[r2SCAN+rVV10] La4Ir2Te (No. 166): modulus of rigidity (G) = 22 GPa, modulus of elasticity in tension = 55 GPa
[r2SCAN] Ba6MnNb4O18 (No. 166): modulus of rigidity (G) = 68 GPa, modulus of elasticity in tension = 174 GPa
[r2SCAN] FeCu (No. 67): modulus of rigidity (G) = 41 GPa, modulus of elasticity in tension = 113 GPa
[r2SCAN+rVV10] NdTeF (No. 129): modulus of rigidity (G) = 43 GPa, modulus of elasticity in tension = 110 GPa
[r2SCAN] Na6Cu7O14 (No. 12): modulus of rigidity (G) = 26 GPa, modulus of elasticity in tension = 67 GPa
[r2SCAN] RbCu2I3 (Cmcm): modulus of rigidity (G) = 7 GPa, modulus of elasticity in tension = 18 GPa
[r2SCAN] TiRu2OsAl2 (No. 123): modulus of rigidity (G) = 117 GPa, modulus of elasticity in tension = 301 GPa
[r2SCAN] YPtAl (No. 62): modulus of rigidity (G) = 37 GPa, modulus of elasticity in tension = 100 GPa
[r2SCAN] CuAlSnS4 (No. 82): modulus of rigidity (G) = 26 GPa, modulus of elasticity in tension = 66 GPa
[r2SCAN] Y4AlSe3 (No. 221): modulus of rigidity (G) = 45 GPa, modulus of elasticity in tension = 112 GPa
[r2SCAN] CrVO4-type InPO4: modulus of rigidity (G) = 58 GPa, modulus of elasticity in tension = 146 GPa
[r2SCAN] ZrNbC2 (No. 194): modulus of rigidity (G) = 118 GPa, modulus of elasticity in tension = 309 GPa; vs lab value: Zr0.5Nb0.5C (alloy, Fm-3m): Young's modulus = 451 GPa (before irradiation)